First-principles data

Ca2AgAlTe4 [I-42m] | PBEsol | energy of formation: -0.77 eV/atom